Formula, Space group, Case, Functional, Remark, Result
CrCoCu, "Imm2, orthorhombic", "(1 1 0)-oriented surface, 10.1 Å film", GGA-PBEsol, doubtful, nearest-neighbor distance averaged over all atoms 2.364 angstrom; film thickness (nucleus to nucleus) 8.443 angstrom; min. internuclear distance 2.248 angstrom
ZrTaNb₂N₄, "P3m1, trigonal", "(11-20)-oriented surface, 7.5 Å film", GGA-PBEsol, -, nearest-neighbor distance averaged over all atoms 2.099 angstrom; film thickness (nucleus to nucleus) 6.178 angstrom; min. internuclear distance 1.985 angstrom
rock-salt VC, Fm-3m, "(001) surface, 4.2 Å film", GGA-PBE, -, nearest-neighbor distance averaged over all atoms 2.001 angstrom; film thickness (nucleus to nucleus) 2.138 angstrom; min. internuclear distance 2.001 angstrom
BaPtSi₃, "I4mm, tetragonal", "(1 0 0)-oriented surface, 8.8 Å film", GGA-PBEsol, -, nearest-neighbor distance averaged over all atoms 2.596 angstrom; film thickness (nucleus to nucleus) 6.927 angstrom; min. internuclear distance 2.354 angstrom
rutile TiO₂, "P4₂/mnm, tetragonal", "(1 0 0)-oriented surface, 4.6 Å film", GGA-PBEsol, -, nearest-neighbor distance averaged over all atoms 1.816 angstrom; film thickness (nucleus to nucleus) 4.092 angstrom; min. internuclear distance 1.806 angstrom
TiMoP₂, "Imm2, orthorhombic", "(0 1 0)-oriented surface, 8.2 Å film", r²SCAN, -, nearest-neighbor distance averaged over all atoms 2.411 angstrom; film thickness (nucleus to nucleus) 6.712 angstrom; min. internuclear distance 2.341 angstrom
ZrTi₂N₃, "Immm, orthorhombic", "(0 1 0)-oriented surface, 4.4 Å film", GGA-PBE, -, nearest-neighbor distance averaged over all atoms 2.108 angstrom; film thickness (nucleus to nucleus) 2.309 angstrom; min. internuclear distance 2.080 angstrom
Li₂ZnSi₃, "P3m1, trigonal", "(11-20)-oriented surface, 6.1 Å film", GGA-PBE, -, nearest-neighbor distance averaged over all atoms 2.502 angstrom; film thickness (nucleus to nucleus) 4.465 angstrom; min. internuclear distance 2.339 angstrom
MnCuZn₂, "P4/mmm, tetragonal", "(1 1 0)-oriented surface, 3.8 Å film", GGA-PBE, -, nearest-neighbor distance averaged over all atoms 2.598 angstrom; film thickness (nucleus to nucleus) 1.951 angstrom; min. internuclear distance 2.567 angstrom
HfPdSi, "Pnma, orthorhombic", "(0 0 1)-oriented surface, 15.2 Å film", GGA-PBE, -, nearest-neighbor distance averaged over all atoms 2.576 angstrom; film thickness (nucleus to nucleus) 13.79 angstrom; min. internuclear distance 2.470 angstrom
SnGeTe2, Cm, "(010) surface, 4.3 Å film", GGA-PBEsol, -, nearest-neighbor distance averaged over all atoms 2.803 angstrom; film thickness (nucleus to nucleus) 2.258 angstrom; min. internuclear distance 2.756 angstrom
In4Te3S, -, sheet, GGA-PBE, -, nearest-neighbor distance averaged over all atoms 2.746 angstrom; vertical height h between the lowest and highest atoms 5.706 angstrom; cell length a 4.257 angstrom; b lattice parameter 7.344 angstrom; mean nearest-neighbour (NN) distance of tellurium for a coordination number of 3 2.858 angstrom; mean nearest-neighbour (NN) distance of sulfur for a coordination number of 3 2.607 angstrom
rock-salt ThN, Fm-3m, "(001) surface, 10.2 Å film", r²SCAN, -, nearest-neighbor distance averaged over all atoms 2.399 angstrom; film thickness (nucleus to nucleus) 7.619 angstrom; min. internuclear distance 2.303 angstrom
Al₂CO, "R3m, rhombohedral", "(11-20)-oriented surface, 6.5 Å film", GGA-PBEsol, -, nearest-neighbor distance averaged over all atoms 1.863 angstrom; film thickness (nucleus to nucleus) 5.255 angstrom; min. internuclear distance 1.810 angstrom
Bi2S3, R-3m, "sheet, 1 layer", r2SCAN+D3(BJ), -, nearest-neighbor distance averaged over all atoms 2.773 angstrom; vertical height h between the lowest and highest atoms 6.617 angstrom; cell length a 4.005 angstrom
ordered Ge₀.₅Si₀.₅O₂, "C222₁, orthorhombic", "(1 1 0)-oriented surface, 5.1 Å film", GGA-PBE, -, nearest-neighbor distance averaged over all atoms 1.669 angstrom; film thickness (nucleus to nucleus) 2.393 angstrom; min. internuclear distance 1.634 angstrom
ordered Mg₀.₂₅Zn₀.₇₅O, "Amm2, orthorhombic", "(0 1 0)-oriented surface, 7.9 Å film", GGA-PBE, -, nearest-neighbor distance averaged over all atoms 1.903 angstrom; film thickness (nucleus to nucleus) 6.964 angstrom; min. internuclear distance 1.854 angstrom
Pb₆S₃SeTe₂, "P2/m, monoclinic", "(1 1 0)-oriented surface, 11.5 Å film", GGA-PBE, -, nearest-neighbor distance averaged over all atoms 2.870 angstrom; film thickness (nucleus to nucleus) 10.72 angstrom; min. internuclear distance 2.663 angstrom
Zr₃Ga₂, "P4/mbm, tetragonal", "(1 0 0)-oriented surface, 14.5 Å film", GGA-PBEsol, -, nearest-neighbor distance averaged over all atoms 2.706 angstrom; film thickness (nucleus to nucleus) 13.14 angstrom; min. internuclear distance 2.560 angstrom
B2 RuAl, Pm-3m, "(110) surface, 4.2 Å film", GGA-PBE, -, nearest-neighbor distance averaged over all atoms 2.577 angstrom; film thickness (nucleus to nucleus) 2.103 angstrom; min. internuclear distance 2.577 angstrom
half-Heusler YPtSb, -, "(1 1 0)-oriented surface, 11.5 Å film", r²SCAN, -, nearest-neighbor distance averaged over all atoms 2.771 angstrom; film thickness (nucleus to nucleus) 9.580 angstrom; min. internuclear distance 2.677 angstrom
wurtzite CuCl, "P6₃mc, hexagonal", "(10-10)-oriented surface, 6.6 Å film", GGA-PBE, -, nearest-neighbor distance averaged over all atoms 2.270 angstrom; film thickness (nucleus to nucleus) 3.859 angstrom; min. internuclear distance 2.225 angstrom
Y₃Ru, "Pnma, orthorhombic", "(1 0 0)-oriented surface, 3.6 Å film", GGA-PBEsol, -, nearest-neighbor distance averaged over all atoms 2.799 angstrom; film thickness (nucleus to nucleus) 3.140 angstrom; min. internuclear distance 2.751 angstrom
ZrMo₂O₈, "P-3m1, trigonal", "two-dimensional (2D) nanosheet, 2 layers", PBE+D3(BJ), -, nearest-neighbor distance averaged over all atoms 1.782 angstrom; vertical height h between the lowest and highest atoms 12.93 angstrom; average interlayer spacing 6.007 angstrom
TaC, -, "(001) film, about 11 Å thick, with Zr for the outermost Ta", GGA-PBE, -, nearest-neighbor distance averaged over all atoms 2.233 angstrom; vertical height h between the lowest and highest atoms 9.046 angstrom; nearest-neighbour separation between a substitutional atom and the host film 2.227 angstrom
HfZrO4, P21/m, "(010) surface, 5.4 Å film", GGA-PBE, -, nearest-neighbor distance averaged over all atoms 2.017 angstrom; film thickness (nucleus to nucleus) 5.090 angstrom; min. internuclear distance 1.935 angstrom
MoNiSi, "F-43m, cubic", "(1 1 0)-oriented surface, 9.9 Å film", GGA-PBE, -, nearest-neighbor distance averaged over all atoms 2.378 angstrom; film thickness (nucleus to nucleus) 7.971 angstrom; min. internuclear distance 2.329 angstrom
AgAl₅, "P2/m, monoclinic", "(0 0 1)-oriented surface, 20.8 Å film", LDA, -, nearest-neighbor distance averaged over all atoms 2.778 angstrom; film thickness (nucleus to nucleus) 18.35 angstrom; min. internuclear distance 2.734 angstrom
ScGe₂SbS₅, "P3m1, trigonal", "two-dimensional (2D) nanosheet, 2 layers", rev-vdW-DF2, -, nearest-neighbor distance averaged over all atoms 2.639 angstrom; vertical height h between the lowest and highest atoms 27.83 angstrom; average interlayer spacing 15.36 angstrom
AlB2-type HfB2, P6/mmm, "(11-20) surface, 7.8 Å film", r²SCAN, -, nearest-neighbor distance averaged over all atoms 2.004 angstrom; film thickness (nucleus to nucleus) 6.413 angstrom; min. internuclear distance 1.739 angstrom
ScInO₃, "R3c, rhombohedral", "(11-20)-oriented surface, 10.8 Å film", GGA-PBEsol, -, nearest-neighbor distance averaged over all atoms 2.044 angstrom; film thickness (nucleus to nucleus) 10.03 angstrom; min. internuclear distance 1.909 angstrom
AuGa, -, "slab cut parallel to the (001) plane, about 13 Å thick, with Zn for the outermost Ga", GGA-PBE, -, nearest-neighbor distance averaged over all atoms 2.623 angstrom; vertical height h between the lowest and highest atoms 11.17 angstrom; nearest-neighbour separation between a substitutional atom and the host film 2.590 angstrom